Simulation summary

- zinc blende aluminum arsenide (F-43m, #216), H_i-H_i complex, charge 0, nearly D2d symmetry: r2SCAN meta-GGA d(H–H) at the defect (64-site cell, 1 k-point) 0.759 angstrom, net μ_spin 0 μ_B